First-principles data

With PBEsol on r2SCAN geometries, we obtain for Li migration by the vacancy mechanism in TiSi2 (Fddd) (on Si's site, paired with a vacancy of Si, axes a < b < c) (remark: not checked against measurements; activation energies built on it missed their lab check) a migration barrier (in all three dimensions) of 1.11 eV and a top of the highest hop in which the guest moves (above the lowest guest-vacancy pair) of 0.11 eV.
With r2SCAN+rVV10, we obtain for La,Ta-codoped polar orthorhombic HfO2 (Pca2₁) with 12.5% La and 12.5% Ta on the cation sites (zero external stress, single Hf24La4Ta4O64 SQS cell, lowest-lying free (unconstrained) switching path found, 32-f.u. cell) (remark: the polar phase is strongly distorted; the saddle is unconfirmed) a volume per cation site (at the transition state) of 35.39 Å³ and a computed band gap (at the transition state) of 4.3 eV.
With transition-state theory on rev-vdW-DF2//r2SCAN+rVV10, we obtain for the reaction O-H* + Ru(acac)3 → O-Ru(acac)2* + Hacac (Ru(acac)3 = tris(acetylacetonato)ruthenium) at a full inhibitor layer of bis(dimethylamino)dimethylsilane (bound by SiMe2(NMe2)2 + H* → SiC4H12N* + C2H7N; 2.1 per nm²), less one molecule per cell, on amorphous SiO2 with 4.1 OH/nm² (at a gas pressure of 10 Pa, in a 1.45 nm² simulation cell) (remark: not checked against measurements; one patch of a glass that a learned potential made; the reference layer relaxed to a lower form; the slab has a lower form; with estimated vibrations) a Arrhenius activation energy of the reaction from the adsorbed state (250 °C) of 1.33 eV, a log10 of the rate constant of the reaction from the adsorbed state in s⁻¹ (250 °C) of -2.2, a log10 of the reverse rate constant in s⁻¹ (250 °C) of 8.2, a Arrhenius activation energy of desorption of the gaseous product (250 °C) of 0.94 eV, a log10 of the rate constant of desorption of the gaseous product in s⁻¹ (250 °C) of 8.6 and a log10 of the reaction probability per collision (250 °C) of -12.2.
With optB88-vdW//rev-vdW-DF2, we obtain for the reaction SiHN(CH3)2* → N(CH3)2* + SiH* on Mo(321) (remark: the same calculation in rev-vdW-DF2 missed its lab check; further bonds break past the saddle) an activation barrier from the adsorbed reactant of 0.23 eV.
With PBE0-D3(BJ)//ωB97X-D3(BJ), we obtain for gas-phase negative ion formation via e⁻ + CHF2Br → CF2Br⁻ + H (remark: not checked against measurements) a thermochemical threshold energy at 0 K of 2.03 eV.
Calculations on the reaction [C4H9S]* + Ru(cymene)(chd) → [C4H9S]Ru(cymene)* + chd (Ru(cymene)(chd) = (1,3-cyclohexadiene)(p-cymene)ruthenium) at a full inhibitor layer of butanethiol (bound by BuSH → C4H9S* + ½ H2; 5.7 per nm²) on Ru(0001) (clean surface) (at a gas pressure of 10 Pa, in a 1.57 nm² simulation cell) with transition-state theory on optB88-vdW//r2SCAN+rVV10 (remark: not checked against measurements; from a constrained structure, not a true saddle; the final products' energy is unknown; with estimated vibrations) yield a log10 of the net rate per site in s⁻¹, ignoring competing reactions (150 °C) of -87.9, a log10 of the net rate per site in s⁻¹, ignoring competing reactions (250 °C) of -71.7 and a log10 of the net rate per site in s⁻¹, ignoring competing reactions (350 °C) of -60.6.
With HSE06, we obtain for a fluorine-on-oxygen substitution in baddeleyite-type hafnium oxide (lowest-energy configuration for each charge state) (remark: not checked against measurements) a change in formation energy at a hydrostatic volume change of -1.5% (charge +1, Fermi level at the valence band top) of -3 meV, a change in formation energy at a hydrostatic volume change of +1.5% (charge +1, Fermi level at the valence band top) of -14 meV, a change in formation energy at -2% biaxial strain in the (001) plane (charge +1, Fermi level at the valence band top) of -70 meV, a change in formation energy at +2% biaxial strain in the (001) plane (charge +1, Fermi level at the valence band top) of 1 meV, a change in formation energy at -1% strain under uniaxial stress along [100] (charge +1, Fermi level at the valence band top) of -28 meV and a change in formation energy at +1% strain under uniaxial stress along [100] (charge +1, Fermi level at the valence band top) of 24 meV.
With PBE0-D3(BJ)//ωB97X-D3(BJ), we obtain for the gas-phase dissociative ionization e⁻ + HfCpMe2 → HfCpMe + CH3⁺ + 2 e⁻ (remark: not checked against measurements) a thermochemical threshold energy at 0 K of 13.11 eV.